{"compound": "gas-phase ligand exchange Ni(Me-amd)2 + BH3 → NiH(Me-amd) + BH2N(C(CH3)(NCH3))(CH3)", "system": "Me-amd: N,N'-dimethylacetamidinate", "method": "r2SCAN-D4//ωB97X-D3(BJ)", "remark": "not checked against measurements", "enthalpy of reaction at 298 K [kJ mol⁻¹]": 6.6}
{"compound": "4H-SiC", "space_group": "P63mc, No. 186", "system": "defect pair of a Si antisite on the C site and a Si antisite on the C site, 4H polytype, charge +1, Cs symmetry, local vibrational mode: the highest of 3, in a phonon gap", "method": "RPBE at r2SCAN's lattice", "remark": "its lab check passed, but had no case like this", "harmonic vibrational wavenumber [cm-1]": 665}
{"compound": "Ni1 Si2", "space_group": "Fm-3m, No. 225", "system": "Os at the Si position", "method": "optB86b-vdW on r2SCAN geometries", "remark": "not checked against measurements", "solution energy of Os relative to bulk Os and bulk Si [eV]": 0.71}
{"compound": "reaction Si2Cl6* → 2 SiCl3* on Ni/Si-terminated NiSi(111) precovered with 1.9 (Cp) per nm²", "system": "1.54 nm² surface supercell", "method": "r2SCAN+rVV10//rev-vdW-DF2", "remark": "the same calculation in rev-vdW-DF2 missed its lab check on clean surfaces' barriers; the barrier may be too low, as DFT didn't follow the whole path; DFT didn't follow the whole path", "transition-state energy relative to the gas-phase reactant [eV]": 0.04}
{"compound": "baddeleyite-type HfO2", "system": "defect pair of an interstitial Cu atom and Zr at the Hf position, charge +2, spin 1/2, about C1 symmetry, nucleus: O with 1 Cu at 1.90 Å and 3 Hf at 2.14 to 2.20 Å, 1.9 Å from the atom with the most spin, the lower in isotropic coupling's size of 2 such", "method": "HSE", "isotropic hyperfine parameter a for ¹⁷O [MHz]": -32.5, "anisotropic part b of the ¹⁷O hyperfine interaction (A∥ = a_iso + 2b) [MHz]": -16.6, "¹⁷O CQ [MHz]": -3.27, "quadrupole asymmetry parameter": 0.48, "N↑ − N↓ in the atom's Voronoi cell [electrons]": 0.090, "atomic s spin population ρs (PAW sphere) [electrons]": 0.004}
{"compound": "reaction of SiCl2F2 with HF to form SiClF3 and HCl in the gas phase", "method": "transition-state theory with Eckart tunneling on ωB97M-V//ωB97X-D3(BJ)", "remark": "this method missed its lab check on rates", "log10 of the per-collision reaction probability at 100 °C in the high-pressure limit": -18.2, "log10 of the per-collision reaction probability at 200 °C in the high-pressure limit": -15.2, "log10 of the per-collision reaction probability at 300 °C in the high-pressure limit": -13.2, "log10 of the per-collision reaction probability at 400 °C in the high-pressure limit": -11.8}
{"compound": "Ir(MeCp)(cod) adsorbed on Ir(111) precovered with 3.7 N per nm²", "system": "1.61 nm² cell, cod: 1,5-cyclooctadiene", "method": "rev-vdW-DF2", "smallest bond length between C of the adsorbate and Ir of the surface [Å]": 2.26, "maximum Ir-C bond length within the adsorbate [Å]": 2.37, "largest C-C bond length inside the adsorbate [Å]": 1.54}
{"compound": "amorphous oxide of In and Ga in the atomic ratio 1:5", "system": "In atom (bonded to 6 O; 2.40 Å from the defect) at interstitial H (charge +1; as a hydroxyl; nearest metals Ga at 2.3 Å, In at 2.4 Å, Ga at 2.5 Å, In at 2.7 Å and Ga at 2.8 Å)", "method": "HSE06 on r2SCAN geometries", "remark": "such values missed their lab check, which had only other elements; a learned potential made the glass; the sign means little, as η is near 1", "nuclear quadrupole interaction constant C_Q(¹¹⁵In) [MHz]": -246}
{"compound": "N1 Zr1", "space_group": "Fm-3m, No. 225", "system": "Pd(i) migration", "method": "RPBE on r2SCAN geometries", "remark": "not checked against measurements", "activation energy for migration in three dimensions [eV]": 0.71, "transition-state solution energy of Pd, highest saddle, vs. elemental bulk Pd [eV]": 8.59, "energy cost of the true interstitial over the most stable form, where it replaces a host atom on its site [eV]": 0.62, "direct interstitial hopping barrier (no intermediate substitutional configuration) [eV]": 0.13}
{"compound": "amorphous oxide of In and Zn in the atomic ratio 5:1", "system": "In atom (bonded to 6 O; 3.97 Å from the defect) at interstitial H (charge +1; as a hydroxyl; nearest metals Zn at 2.5 Å, In at 2.6 Å, In at 2.6 Å, In at 3.0 Å and Zn at 3.2 Å)", "method": "r²SCAN", "remark": "such values missed their lab check, which had only other elements; a learned potential made the glass", "nuclear quadrupole interaction constant C_Q(¹¹⁵In) [MHz]": 142, "η (EFG)": 0.26}
{"compound": "Mg1 O1", "space_group": "Fm-3m, No. 225", "system": "defect pair of Na at the Mg position and Li at the Mg position, charge 0, spin 1, about C2v symmetry, nucleus: O with 5 Mg at 2.07 to 2.13 Å and 1 Li at 2.11 Å, 3.02 Å from the atom with the most spin, mean of 2 alike", "method": "r2SCAN on HSE06 geometries", "remark": "HSE06, which gave the structure, may spread the hole too far; in a test radical the isotropic part was over 25% off the all-electron value", "isotropic hyperfine parameter a for ¹⁷O [MHz]": -7.36, "anisotropic part b of the ¹⁷O hyperfine interaction (A∥ = a_iso + 2b) [MHz]": -6.92}
{"compound": "rutile SnO2", "space_group": "P42/mnm", "system": "Mn on Sn's site, net spin 4 μB at charge +1 and 3 μB at charge 0", "method": "HSE", "remark": "such energies were too low in their lab check", "vertical photoluminescence energy for electron capture at charge +1 [eV]": 1.44, "vertical photoionization energy for hole emission from charge state +1 [eV]": 1.42}